[r²SCAN] a-Al0.5Si0.5N1.17/GaN (remark: a learned potential made the glass): insulator density = 2.800 g cm⁻³, high-frequency dielectric constant of the insulator = 3.955
[r²SCAN] a-Al0.6Si0.4O1.7/InAs (remark: a learned potential made the glass; this method failed its lab check): insulator density = 2.423 g cm⁻³, high-frequency dielectric constant of the insulator = 2.313
[r²SCAN] a-La0.9Ti0.1O1.55/4H-SiC (remark: a learned potential made the glass): insulator density = 6.003 g cm⁻³, high-frequency dielectric constant of the insulator = 4.311
[r²SCAN] a-Ga0.9Al0.1O0.91N0.39/Si (remark: a learned potential made the glass; this method failed its lab check): insulator density = 4.763 g cm⁻³, high-frequency dielectric constant of the insulator = 3.871
[r²SCAN] a-Hf0.8Al0.2O1.9/SiGe3 (remark: a learned potential made the glass; this method failed its lab check): insulator density = 7.823 g cm⁻³, high-frequency dielectric constant of the insulator = 3.777
[r²SCAN] a-Tb0.7Ba0.3O0.98N0.25/4H-SiC (remark: a learned potential made the glass): insulator density = 6.747 g cm⁻³, high-frequency dielectric constant of the insulator = 4.563
[r²SCAN] a-Ge0.6Al0.4O1.1N0.47/monolayer WS2 (remark: a learned potential made the glass; this method failed its lab check): insulator density = 3.638 g cm⁻³, high-frequency dielectric constant of the insulator = 3.116
[r²SCAN] a-Dy0.9Al0.1O1.09N0.27/Si (remark: a learned potential made the glass; this method failed its lab check): insulator density = 7.809 g cm⁻³, high-frequency dielectric constant of the insulator = 4.250